At the DFT-HSE06 level, Sc₂RuZn₂ in I4/mmm (remark: doubtful) shows an average DOS within approximately ±0.2 eV of the Fermi level of 0.260 states/eV per atom.

At the r²SCAN+D3(BJ)-ATM level, ordered Hf₀.₅Zr₁.₅Ag in P4mm shows an average DOS within approximately ±0.2 eV of the Fermi level of 0.499 states/eV per atom.

At the LDA (VWN) level, MgSi₂ in R3̄m shows an average DOS within approximately ±0.2 eV of the Fermi level of 0.271 states/eV per atom and an average band velocity magnitude at E_F of 8.048 10⁵ m/s.

At the rVV10 level, Ag₅Sn in R32 ((101̄0)-plane biaxial strain: +3.6%, cell clamped out of plane) shows an average DOS within approximately ±0.2 eV of the Fermi level of 0.286 states/eV per atom.

According to revTPSS, IrAlCu₂ in P4mm has an average DOS within approximately ±0.2 eV of the Fermi level of 0.303 states/eV per atom and an average band velocity magnitude at E_F of 6.147 10⁵ m/s.

At the PBEsol+SOC level, ZrPtPdZn in Imm2 shows an average DOS within approximately ±0.2 eV of the Fermi level of 0.582 states/eV per atom.

At the HISS level, Rb₂In₂PbSn in P4mm (strained +3.6% in shear between [001] and [110]) (remark: doubtful) shows an average DOS within approximately ±0.2 eV of the Fermi level of 0.161 states/eV per atom.

At the PBEsol+D3(BJ) level, Cu7Si in Fm-3m (-1% uniaxial strain along [110]) shows an average DOS within approximately ±0.2 eV of the Fermi level of 0.272 states/eV per atom.

At the DFT (LDA) level, AuGaSe2 in R-3m (on the lattice of AuAlSe2) shows an average DOS within approximately ±0.2 eV of the Fermi level of 0.072 states/eV per atom.

At the DFT-PBEsol level, Na₂CuSiS₂Se₂ in Fmm2 shows an average DOS within approximately ±0.2 eV of the Fermi level of 0.520 states/eV per atom.

According to AM05, Y₂La₂O in P4/mmm (fixed Y₂Sc₂O cell) has an average DOS within approximately ±0.2 eV of the Fermi level of 0.926 states/eV per atom.

According to LAK, BaSr₂SnC in P4/mmm has an average DOS within approximately ±0.2 eV of the Fermi level of 0.770 states/eV per atom.

At the DFT-HSE06 level, A15 V₃Ga shows an average DOS within approximately ±0.2 eV of the Fermi level of 1.253 states/eV per atom.

According to LDA+SOC, NbSnS₂Se₂ in P6̄m2 (under 1 GPa) has an average DOS within approximately ±0.2 eV of the Fermi level of 0.568 states/eV per atom.

According to r²SCAN+rVV10, Ru₃Ni in P6̄m2 has an average DOS within approximately ±0.2 eV of the Fermi level of 0.907 states/eV per atom, an average band velocity magnitude at E_F of 4.268 10⁵ m/s, an orientationally averaged unscreened plasma frequency of 6.658 eV, a Drude plasma frequency for light polarized in the basal plane of 7.110 eV, a ħω_p,c of 5.645 eV and a direction-averaged ρλ of 5.990 10⁻¹⁶ Ω m².

According to DFT-HSE06, Y₃Ag₂Al in P3̄m1 has an average DOS within approximately ±0.2 eV of the Fermi level of 0.580 states/eV per atom.

At the DFT-HSE06 level, MoSi2-type Ti₂Pd shows an average DOS within approximately ±0.2 eV of the Fermi level of 0.466 states/eV per atom and an average band velocity magnitude at E_F of 5.707 10⁵ m/s.

According to DFT-r2SCAN, ZnPd₅Al₄ in P4/mmm has an average DOS within approximately ±0.2 eV of the Fermi level of 0.311 states/eV per atom.

At the DFT (LDA) level, SrAlSi in P4/nmm (on the lattice of CaAlSi) shows an average DOS within approximately ±0.2 eV of the Fermi level of 0.700 states/eV per atom.

At the DFT (LDA) level, Nb₂Zn in I4/mmm shows an average DOS within approximately ±0.2 eV of the Fermi level of 0.885 states/eV per atom and an average band velocity magnitude at E_F of 2.886 10⁵ m/s.

According to r²SCAN-L, Hf₂MoIn in P4/mmm (under 4 GPa) has an average DOS within approximately ±0.2 eV of the Fermi level of 0.534 states/eV per atom and an average band velocity magnitude at E_F of 4.301 10⁵ m/s.

According to DFT-HSE06, CoZn3 in I4/mmm (on the lattice of CoPt3) has an average DOS within approximately ±0.2 eV of the Fermi level of 0.217 states/eV per atom, a spin polarisation of the electronic states near the Fermi level of -10.32 % and a max. atomic spin moment m_s of 1.988 μ_B.

According to DFT-HSE06, AuAg in P6̄m2 has an average DOS within approximately ±0.2 eV of the Fermi level of 0.250 states/eV per atom and an average band velocity magnitude at E_F of 14.83 10⁵ m/s.

According to DFT-HSE06, HfWS₂Te₂ in P3m1 has an average DOS within approximately ±0.2 eV of the Fermi level of 0.228 states/eV per atom.